Simulation summary

crystal  system  functional  remark  isotropic ¹¹¹Cd hyperfine coupling a [MHz]  axial ¹¹¹Cd hyperfine coupling b (A∥ = a + 2b) [MHz]
alpha-quartz silica  Cd atom occupying a Si lattice site (Cd_Si), charge +1, spin 3/2, about C1 symmetry, nucleus: Cd with 5 O at 2.02 to 2.49 Å, part of the defect, 3.08 Å from the atom with the most spin  HSE06  a lower, rearranged state exists; the isotropic part lacks core polarization  44.4  1.66
gallium nitride (GaN)  Cd–Ga complex (Cd_Ga–Ga_i), charge +1, spin 1/2, about Cs symmetry, nucleus: Cd with 3 N at 2.05 to 2.21 Å and 1 Ga at 2.43 Å, part of the defect, 2.43 Å from the atom with the most spin  DD-PBE0 on HSE06 geometries  this charge is never the stable one; the isotropic part lacks core polarization  10.8  -12.8
germanium (Ge)  substitutional Cd (Cd_Ge), at the measured lattice, charge 0, spin 1, about C3v symmetry, nucleus: Cd with 4 Ge at 2.51 to 2.57 Å, part of the defect, 2.57 Å from the atom with the most spin  DD-PBE0 on HSE06 geometries  probably depends on the cell's size; sensitive to the k-mesh; rough, as it's sensitive to the k-mesh; the isotropic part lacks core polarization  50.9  19.1